compound; space group; system; method; remark; result
the gas-phase dissociation GaH(NEtMe)⁻ → GaH + NEtMe⁻; -; -; ωB97M-V//ωB97X-D3(BJ); not checked against measurements; dissociation energy D_0 2.31 eV
F_O in amorphous In-Ga-Zn-O (In:Ga:Zn = 2:1:3); -; O position, pre-defect bond distances (Å): 1.86 (Ga), 1.99 (Zn), 2.07 (Zn), 2.24 (In), EC − EF = 0, ref. ½F₂ and ½O₂; HSE06 (relaxed in HSE06); "a learned potential made the glass; not checked against measurements; one site in one model"; "energy of formation for charge state +1 -0.16 eV; energy of formation for charge state -1 1.00 eV"
ferroelectric orthorhombic phase of ZrO₂ with 12.5% Ce on cation sites, the dopants filling neighbouring cation layers perpendicular to [100] one after another; -; stress-free Zr₂₈Ce₄O₆₄ supercell, uniform polarization switching with interchange of the polar and nonpolar layers; HSE06 on r2SCAN+rVV10 geometries; not checked against measurements; barrier height for polarization switching 24.3 meV per formula unit
bare W(110); -; "reaction [C5H7O2]* + HfCp(OMe)3 → OMe* + [C5H7O2]Hf(C5H5)(OMe)2* (HfCp(OMe)3 = (cyclopentadienyl)trimethoxohafnium) at a full inhibitor layer of acetylacetone (enol) (bound by Hacac → C5H7O2* + ½ H2; 2.7 per nm²), 1.48 nm² cell"; r2SCAN+rVV10; -; "min of the two reacting Hf-O distances at the TS 2.22 Å; longer of the two Hf-O distances involved in the reaction at the transition state 2.71 Å; dTS(O–W), reacting atoms 2.10 Å"
Mo(110), with half a layer of O in threefold hollows (2×1); -; "C atom (in C2H6N; bonded to 3 H and N; one of 2 alike) of reacted ZrCp(NMe2)3 (split into C9H17N2Zr (on Mo and O) and C2H6N (on Mo)), coverage 0.89 per nm²"; RPBE ΔSCF on r2SCAN+rVV10 geometries; "not checked against measurements; other products may be lower"; C 1s photoemission binding-energy shift ΔEb from the C site bonded to 3 H and N in the gas-phase (C5H5)Zr(NMe2)3 precursor, corrected by adding the surface's pre-adsorption work function -0.62 eV
NiAl(110) surface carrying 1.1 adsorbed bromine atoms per nm², with no adsorbates beforehand; -; 0.92 nm² supercell; r2SCAN+rVV10; from a provisional projection; "mean Br-Ni ICOHP (added Br bonded to 1 Al and 2 Ni) -0.91 eV; mean Br-Ni bond order ICOBI (added Br bonded to 1 Al and 2 Ni) 0.16; mean Br-Al ICOHP (added Br bonded to 1 Al and 2 Ni) -3.74 eV; mean Br-Al bond order ICOBI (added Br bonded to 1 Al and 2 Ni) 0.51"
Mo substituting for one Ru atom at a depth of 4.3 Å in Al-terminated RuAl(100); -; -; rev-vdW-DF2; -; "signed vertical distance of Mo above the clean slab's top atoms -4.49 Å; Mo displacement from the ideal lattice site 0.18 Å; shortest Mo–Ru distance 2.53 Å; shortest Mo–Al distance 2.66 Å; Bader net atomic charge Q(Mo) -0.26 e; maximum relaxation distance of any host atom 0.27 Å"
wz-AlN with O impurities on 12.5% of anion lattice sites, compensated by vacancies on 4.17% of cation lattice sites; -; σ = 0, Al₄₆N₄₂O₆ supercell; r2SCAN; -; "static dielectric constant perpendicular to c at fixed strain 7.37; ε33^S (static) 9.60"
one Ti atom on free-standing pristine monolayer 1H-WS2; -; -; rev-vdW-DF2 on r2SCAN+rVV10 geometries; "the same calculation in r2SCAN+rVV10 missed its lab check; a lower state that displaces an atom of the sheet isn't counted"; binding energy at the most stable site, relative to the free atom (positive = bound) 2.16 eV
cubic HfN; Fm3̄m, no. 225; migration of the Mo interstitial; r2SCAN; not checked against measurements; "activation energy for migration in three dimensions 1.51 eV; dissolution energy of Mo at the rate-limiting saddle point (reference: bulk molybdenum) 12.06 eV"
gas-phase ion-pair formation e⁻ + TiCpH → TiCp⁺ + H⁻ + e⁻; -; -; CCSD(T)//ωB97X-D3(BJ); not checked against measurements; 0 K thermochemical limit for the reaction 8.06 eV
SiHI adsorbed on Si-terminated TiSi(210) (axes b < c < a); -; -; rev-vdW-DF2; -; "minimum adsorbate–surface Si–Ti distance 2.56 Å; shortest bond between an Si atom of the adsorbate and an Si atom of the surface 2.59 Å; minimum adsorbate–surface H–Ti distance 1.96 Å; minimum adsorbate–surface I–Ti distance 2.84 Å; internal Si-H bond length of the adsorbate 1.58 Å; internal Si-I bond length of the adsorbate 2.74 Å"
atomic Cl adsorbed on TiN(111), with a full layer of O in the places of the next N, and H on one O in three; -; surface coverage 1.08 /nm²; vdW-DF2; "not checked against measurements; an idealized termination; a bond of the surface opens"; "binding energy to the surface (negative if bound) -3.22 eV; ΔE_ads relative to ½ Cl₂(g) -2.09 eV"
Ir(111)-(2×2)-O (θ = 1/4, fcc sites); -; "C atom (bonded to 3 H and In; one of 3 alike) of intact adsorbed InMe3, at a coverage of 0.98/nm²"; PBEsol ΔSCF on r2SCAN+rVV10 geometries; "its lab check passed, but had no case like this; at best metastable, as a reacted form is lower"; C 1s XPS peak position on a Fermi-referenced binding-energy scale calibrated with one measured line 282.05 eV
CuAu-ordered GaAlAs2; P-4m2; P on Al's site, an ordered alloy; DD-RSH-CAM; -; "maximum stable charge state 2 e; minimum stable charge q_min -1 e"
nitrogen substituting for oxygen in amorphous InGaZnO₄ generated with a cooling rate of 270 K/ps; -; charge -1, as a nitride ion, with N bonded to Ga at 1.88 Å, Zn at 2.06 Å, In at 2.07 Å, In at 2.20 Å; r2SCAN; a learned potential made the glass; "wavenumber of the highest harmonic normal mode of the defect in a frozen host 754 cm^-1; net atomic charge of that N from Bader analysis -1.54 e"
Zn(0001) substrate with a pseudomorphic Co coating; -; 1 monolayer; r2SCAN+rVV10; -; "work function Φ 5.33 eV; closest film–substrate contact to Zn, first film layer 2.58 Å; q_Bader per atom (first layer) -0.04 e; layer-resolved Hirshfeld spin moment per atom of the top layer, absolute value 1.85 μB; top-layer d-band centroid relative to the Fermi energy -1.66 eV"
OH-terminated amorphous SiO₂ (4.1 OH nm⁻²); -; band of the umbrella of CH3 bonded to N (2 modes per cell) at the reacting site after the step O-H* + SiMe3(NMe2) → O-SiMe2(NMe2)* + CH4, 1.5 nm² surface cell; PBEsol; "not checked against measurements; one small patch, and a learned potential made the glass; the product may have lower forms"; infrared band strength per cell for out-of-plane polarisation 3.9 km/mol
rhombohedral AlF₃; -; Mo in an interstitial position; r2SCAN; "the spin is unsure; a lower state may be missing"; "no. of unpaired electrons for defect charge -2 2; Mo local moment for q = +4 (PAW sphere) 1.76 μB; Mo local moment for q = +3 (PAW sphere) 2.64 μB; Mo local moment for q = +2 (PAW sphere) 1.84 μB; Mo local moment for q = +1 (PAW sphere) 0.91 μB; Mo local moment for q = 0 (PAW sphere) 1.83 μB"
hydroxylated (010)-oriented β-Ga₂O₃ surface with 5.8 × 10¹⁴ terminal and 5.8 × 10¹⁴ bridging OH per cm²; -; band of the O-H stretch of OH bonded to Ga (4 modes per cell), 1.4 nm² surface cell; rev-vdW-DF2; such values missed their lab check in r2SCAN+rVV10; intensity-weighted mean harmonic frequency 3666 cm^-1
amorphous In-Ga-Zn oxide (In:Ga:Zn = 1:1:2); -; In atom (bonded to 5 O at 2.04 to 2.30 Å), defect-free, quenched sample 4; r2SCAN; "such values missed their lab check, which had only other elements; a learned potential made the glass"; "¹¹⁵In nuclear quadrupole coupling constant (C_Q) 322 MHz; ηQ 0.80"
otherwise H-passivated (111) surface of Si; -; band of the Si-H stretch of SiH bonded to three Si (one mode per cell) at the reacting site after the step PH3(g) → PH2* + H* (at two neighbouring top atoms (bare Si and bare Si)), 1.2 nm² surface cell; PBEsol; the product may have lower forms; harmonic vibrational wavenumber ν̃ 2089 cm^-1
Ge-site-doped SiGe (F-43m) with 7.3×10²⁰ N atoms per cm³ (3.12% of that sublattice); -; ordered alloy, neutral dopants in a periodic supercell, undoped r2SCAN lattice parameters, 3m site symmetry, without SOC; HSE06 on r2SCAN geometries; not checked against measurements; "net magnetic moment per dopant 1 μB; atom-resolved magnetic moment M(N) 0.05 μB; magnetic moment μNN on the neighbors of N 0.24 μB"
the aqueous cleavage of the Si-O bond of Si(OSiH3)2F-OSiH3 (a cluster model of SiO2) by HF; -; 3 further explicit waters, etchant at 1 mol/L, associative path; ωB97M-V/SMD//B3LYP-D4; "this method missed its lab check; the change with temperature is unreliable"; "Gibbs free energy barrier at 80 °C (largest rise from the reactants or any preceding minimum) 51.6 kJ mol⁻¹; log10 of the Eyring rate constant per bond (s⁻¹) at 80 °C and 1 M etchant 5.2"